{"compound": "HfO2 (amorphous, 6.7 surface OH per nm²)", "system": "surface Hf atom (bonded to 6 O, and to S of the adsorbate; 3.3 Å below the adsorbate-free surface's top heavy atom) beside intact adsorbed BuSH, adsorbed at an areal density of 0.84/nm²", "method": "PBEsol ΔSCF on r²SCAN+rVV10 geometries", "remark": "its lab check passed, but had no case like this; one small patch, and a learned potential made the glass; its calibration, in a metal, may not carry over; less sure for a transition metal in a compound", "EB(Hf 4f7/2) (adsorbate-free surface E_vac = 0, calibrated to one experimental line) [eV]": 20.37}
{"compound": "OH/NH-terminated β-Si3N4(0001) with 6.0 OH nm⁻² and 6.0 NH nm⁻²", "system": "Hf atom (in C6H18HfN3; bonded to 3 N, and to O of the surface) of the adsorbed product of the step O-H* + Hf(NMe2)4 → O-Hf(NMe2)3* + HNMe2, adsorbed at an areal density of 0.67/nm²", "method": "PBEsol ΔSCF on r²SCAN+rVV10 geometries", "remark": "its lab check passed, but had no case like this; the surface is metastable, as it has a lower form; its calibration, in a metal, may not carry over; the product may have lower forms; less sure for a transition metal in a compound", "EB(Hf 4f7/2) (adsorbate-free surface E_vac = 0, calibrated to one experimental line) [eV]": 20.50}